Calculated properties

r²SCAN+rVV10 run on (0001)-oriented La4Ir9Si2 surface in #164 finished: E_vac − EF = 3.17 eV
r²SCAN+rVV10 run on (100)-oriented Pt6CuTe surface in #225 finished: E_vac − EF = 5.11 eV
r2SCAN meta-GGA run on (110)-oriented PdAuIn2 surface in #225 finished: E_vac − EF = 4.41 eV
r2SCAN meta-GGA run on (100)-oriented Tb3Pd3Ga8 surface in #63 finished: E_vac − EF = 4.11 eV
r2SCAN meta-GGA run on (02-21)-oriented Ra9Pd6O2 surface in #148 finished: E_vac − EF = 2.08 eV
r2SCAN meta-GGA run on (110)-oriented TiSi2 surface in #139 finished: E_vac − EF = 3.85 eV; vs lab value: TiSi2 (Fddd): work function = 4 eV
r2SCAN meta-GGA run on (0001)-oriented Ti2Zn2N surface in #164 finished: E_vac − EF = 4.47 eV
r2SCAN meta-GGA run on (20-21)-oriented MoB2 surface in #194 finished: E_vac − EF = 4.38 eV
r²SCAN+rVV10 run on (110)-oriented IrSb2 surface in #205 finished: E_vac − EF = 4.58 eV
r²SCAN+rVV10 run on (310)-oriented Gd5IrSb4 surface in #87 finished: E_vac − EF = 4.22 eV
r2SCAN meta-GGA run on (0001)-oriented Y2Re3Ir surface in #166 finished: E_vac − EF = 2.60 eV
r2SCAN meta-GGA run on (110)-oriented TiV2Tc2 surface in #123 finished: E_vac − EF = 4.58 eV
r²SCAN+rVV10 run on (310)-oriented LiRh8CuIn10 surface in #83 finished: E_vac − EF = 4.54 eV
r²SCAN+rVV10 run on (01-18)-oriented BaAlC surface in #166 finished: E_vac − EF = 2.46 eV
r2SCAN meta-GGA run on (210)-oriented Pt3InN surface in #221 finished: E_vac − EF = 5.19 eV
r2SCAN meta-GGA run on (010)-oriented TiVB3 surface in #63 finished: E_vac − EF = 3.96 eV
r2SCAN meta-GGA run on (0001)-oriented Hf3Ti2N6 surface in #194 finished: E_vac − EF = 4.16 eV
r2SCAN meta-GGA run on (150)-oriented TaPt2 surface in #63 finished: E_vac − EF = 4.59 eV
r2SCAN meta-GGA run on Ac4Mg7Ge6 in C2/m, (001) surface finished: E_vac − EF = 2.71 eV
r2SCAN meta-GGA run on Hf5NiSb3 in P63/mcm, (21-30) surface, no spin finished: E_vac − EF = 4.09 eV
DFT (PBEsol) run on (105)-oriented low-temperature LaIr2Si2 surface finished: E_vac − EF = 3.60 eV
r2SCAN meta-GGA run on (331)-oriented HgPb3 surface in #221 finished: E_vac − EF = 3.91 eV
DFT (PBEsol) run on Ce2Ta2C3 in C2/m, (101) surface finished: E_vac − EF = 3.27 eV
r2SCAN meta-GGA run on (010)-oriented ThRu2Be2 surface in #70 finished: E_vac − EF = 4.25 eV